DFT results

zinc-blende InSb (space group F-43m); r²SCAN+rVV10; incompressibility 46 GPa [experiment: bulk modulus 48 GPa (zincblende, low-temperature limit)]
Ga2 Ni1 Rh1 Th1 (space group P4/nmm), (112) surface plane; r²SCAN; r²SCAN ΔE$_{ads}$(H) -0.75 eV; CH$_{3}$ adsorption energy (r2SCAN) 0.32 eV; ΔE(H*) − ΔE(CH$_{3}$*) computed with r2SCAN -1.08 eV
Ga2 Ta7 (space group I4/mmm); r²SCAN; magnetic moment 0.0 μB per atom
Er1 Sn1 Te1 (space group P4/nmm); GGA-PBEsol; calculated density 8.70 g/cm3; E$_{compound}$ − E$_{competing}$ phases -1 meV atom⁻¹; density of states at the Fermi energy 0.48 per eV per atom
Al2 As8 Ga3 In3 (space group I-43m); HSE; calculated min. direct gap 1.35 eV
In26 P26 Se1 Tc1 (space group F-43m), (111) surface plane; r²SCAN+rVV10; E$_{surf}$ 1.0 J m-2
Rh9 Sr1 Y2 (space group R-3m), (01-12) surface plane; r²SCAN; work function φ 4.1 eV
Cu2 S7 Th3 (space group P6$_{3}$); HSE; calculated min. direct gap 2.21 eV; calculated electronic band gap E$_{g}$ with SOC included 1.81 eV
Er2 Sr1 Te4 (space group R-3m); r²SCAN+rVV10 (remark: 4f levels left out); calculated energy band gap 1.4 eV
Cd8 K16 O1 Te15 (space group P-1); r²SCAN+rVV10; shear modulus G 7 GPa; Young's modulus of elasticity 19 GPa
Ti2Fe4AlSiH (space group Pmmm), (021) surface, no spin; GGA-PBEsol; E$_{surf}$ 2.8 J m-2
Be2 Mo1 (space group P6$_{3}$/mmc); r²SCAN; calculated density 6.09 g/cm3; E$_{compound}$ − E$_{competing}$ phases -108 meV atom⁻¹; cohesive energy of the solid 4.74 eV/atom; density of states at the Fermi energy 0.21 per eV per atom
Mg3Hg2Be5F20 (space group Fddd); r²SCAN; incompressibility 93 GPa
Ba1 S3 Th1 (space group Pnma), sulfur vacancy defect; a hydrogen-like model (on r²SCAN's band mass) (remark: a hydrogen-like estimate); donor level below the CBM (HSE06) 0.03 eV; depth of the deepest anion vacancy level from the nearest band edge (HSE06) 0.12 eV
Ag4 O8 S1 Te1 (space group Cc); r²SCAN; average volume per atom 14 Å³ per atom
Ba3 Hf5 O13 (space group Pmma), (001) surface plane; r²SCAN; E$_{surf}$ 1.0 J m-2
Cu1 Se2 Ta1 (space group P6$_{3}$mc); HSE; calculated energy band gap 0.3 eV
Ba1 Gd7 Hf1 O16 Sc7 (space group Cm); r²SCAN (remark: the magnetic order is undecided); magnetic moment 0.2 μB per atom
Pt2CuAl (space group I4/mmm), (213) surface; r²SCAN+rVV10; work function φ 4.9 eV
B4 Cs3 In4 N4 (space group P-6m2); r²SCAN+rVV10; area-weighted mean surface energy from the Wulff construction 0.26 J m-2; Wulff area fraction of the main facet family 78 %; flatness of the crystal's equilibrium form 8.07; equilibrium crystal shape (ECS) elongation 1; equilibrium crystal shape (ECS) sphericity Ψ 0.50
NiAs-type baria; r²SCAN; magnetic moment 0.0 μB per atom
YNb3O6 (space group R-3); HSE; calculated min. direct gap 1.03 eV
Bi8 Ca1 K3 Ni6 Sc6 Se3 Y3 (space group P3m1); r²SCAN+rVV10; E$_{form}$ -1.0 eV/atom
Nb1 O3 Ra1 (space group Pm-3m), (110) surface plane; r²SCAN+rVV10; work function φ 3.0 eV